Simulation summary

We ran SCAN on HfTiNiW3 in R3m (remark: doubtful: it includes the strain energy of another functional's geometry) and found that its energy relative to the composition-weighted average of HfTiNi4 and HfTiW4 in their F-43m forms is 122.3 meV/atom.

When HfTiNi3W in R3m is calculated with vdW-DF2 (remark: doubtful: it includes the strain energy of another functional's geometry), the energy relative to the composition-weighted average of HfTiNi4 and HfTiW4 in their F-43m forms is 87.26 meV/atom.

We ran PET-OMat-S (machine-learned potential) on HfTiNi2W2 in Imm2 (remark: doubtful: the cell and its end members may not have kept one structure) and found that its energy relative to the composition-weighted average of HfTiNi4 and HfTiW4 in their F-43m forms is 138.8 meV/atom.